1. TiCo2Ni (P4/mmm, tetragonal), +1.6% isotropic strain within the (100) plane: DFT (LDA) near-Fermi-level density of states (DOS, window half-width ≈ 0.2 eV) 1.048 states/eV per atom, mean Fermi velocity ⟨vF⟩ 2.255 10⁵ m/s, spin polarization near the Fermi level -38.47 %, max. atomic spin moment ms 0.808 Bohr magnetons
2. ordered W0.5Mo0.5N (Pmc21, orthorhombic), -3% isotropic strain within the (100) plane: DFT (r2SCAN) near-Fermi-level density of states (DOS, window half-width ≈ 0.2 eV) 0.329 states/eV per atom, E_strained − E_unstrained 46.44 meV atom⁻¹, mean in-plane stress (negative in compression) -25.32 GPa
3. TiPdAgSi (F-43m, cubic): DFT-PBEsol near-Fermi-level density of states (DOS, window half-width ≈ 0.2 eV) 0.648 states/eV per atom, mean Fermi velocity ⟨vF⟩ 2.558 10⁵ m/s
4. BiNbSe4 (P-6m2), -1.2% biaxial strain in the (0001) plane: PBE+D3(BJ) near-Fermi-level density of states (DOS, window half-width ≈ 0.2 eV) 0.835 states/eV per atom, E_strained − E_unstrained 2.135 meV atom⁻¹, mean in-plane stress (negative in compression) -1.308 GPa
5. CdSe (Fm-3m, cubic): RPBE (remark: doubtful) near-Fermi-level density of states (DOS, window half-width ≈ 0.2 eV) 0.161 states/eV per atom
6. Ag5NiSn2 (Pmm2, orthorhombic), +1.6% axial strain in the [001] direction: PW91 near-Fermi-level density of states (DOS, window half-width ≈ 0.2 eV) 0.328 states/eV per atom
7. delta-AuSn (P63/mmc), +1% uniaxial strain along [11-20]: LAK near-Fermi-level density of states (DOS, window half-width ≈ 0.2 eV) 0.335 states/eV per atom, mean Fermi velocity ⟨vF⟩ 11.54 10⁵ m/s, E_strained − E_unstrained 0.247 meV atom⁻¹, uniaxial stress (tension positive) 0.306 GPa
8. ordered TiTa0.5Nb0.5W2 (P2/m, monoclinic): DFT-PBE near-Fermi-level density of states (DOS, window half-width ≈ 0.2 eV) 1.145 states/eV per atom